Computed values

compound  case  functional  remark  result
gaseous HfH(iPr)3  name: hydridotriisopropylhafnium  ωB97M-V//ωB97X-D3(BJ)  -  change in the cation's energy on relaxing from the neutral's geometry (the cation is rearranged) -1.08 eV
gaseous ZnClI  name: chloroiodozinc  ωB97M-V//ωB97X-D3(BJ)  -  change in the cation's energy on relaxing from the neutral's geometry -0.11 eV; change in the anion's energy on relaxing from the neutral's geometry -0.94 eV
gaseous TeOF  name: fluorooxotellurium  ωB97M-V//ωB97X-D3(BJ)  -  change in the cation's energy on relaxing from the neutral's geometry -0.11 eV; change in the anion's energy on relaxing from the neutral's geometry -0.17 eV
gaseous RhF3  name: rhodium trifluoride  ωB97M-V//ωB97X-D3(BJ)  a ground state's spin is unsure  change in the cation's energy on relaxing from the neutral's geometry -0.15 eV; change in the anion's energy on relaxing from the neutral's geometry -0.54 eV